Calculated properties

According to HSE06, a neutral O interstitial in Mo5RuAgAl in Pmm2 (32-atom cell) has an average DOS within approximately ±0.4 eV of the Fermi level of 0.422 states/eV per atom.
At the LDA level, a (1 0 0) slab of In3Zr in I4/mmm (8.4 Å thick layer) shows an average DOS within approximately ±0.2 eV of the Fermi level of 0.811 states/eV per atom.
According to PET-OMat-S (machine-learned potential), Cd2Ag3CuI8 in C2 has a B_0 of 12 GPa.
According to r2SCAN, Zn3Cd2Mg3O8 in Cm has a cell parameter a of 22.33 Å, a unit-cell parameter b of 3.320 Å and a unit cell dimension c of 5.740 Å.
At the HSE06 level, Mn substituting for Cr in CrIr5 in Cmmm (1 in 6) shows an average DOS within approximately ±0.4 eV of the Fermi level of 0.593 states/eV per atom, a spin polarisation near the Fermi level of 18.56 %, a total magnetic moment per cell of 8.185 μ_B and a maximum atom-resolved spin moment of 4.056 μ_B.
According to r2SCAN, SnCs2Br3ClI2 in Fmm2 has a mixing energy relative to Cs2SnBr4I2 and Cs2SnCl4I2 in the I4/mmm structure of 1.771 meV atom⁻¹.
According to HISS, a (1 0 0) slab of MoV8 in I4/mmm (13.4 Å thick layer) has a computed electronic band gap of 0.00 eV.
At the PBEsol level, Mn substituting for Nb in NbS in P3m1 (1 in 18) shows an average DOS within approximately ±0.4 eV of the Fermi level of 0.558 states/eV per atom, a spin polarisation near the Fermi level of -4.46 %, a total magnetic moment per cell of 3.083 μ_B and a maximum atom-resolved spin moment of 3.268 μ_B.